Computed values

Crystal	Space group	Case	Method	Result
S10 Sn3 Ti2	No. 12	+2.25% uniaxial strain along [010], other dimensions held	PBE+D3(BJ)	average nearest-neighbor distance 2.482 Å; shortest bond length from S to its first coordination sphere 2.320 Å; maximum first-shell S–neighbour separation r_max 2.626 Å
Sn2PNCl2	-	sheet	r²SCAN	average nearest-neighbor distance 2.229 Å; thickness excluding van der Waals radii 3.595 Å; length of lattice vector a 3.656 Å; b lattice parameter 6.307 Å; mean distance between the nitrogen site and the 3 closest atoms 2.103 Å